Simulation summary

Q: What does DFT (LDA) give for ordered PbSnSe0.5Te0.75S0.75 (space group Pm, No. 6) (remark: doubtful: it includes the strain energy of another functional's geometry)?
A: The enthalpy of mixing ΔH_mix from the R3m end members Pb2Sn2SeTe3 and Pb2Sn2SeS3 is 49.46 meV per atom.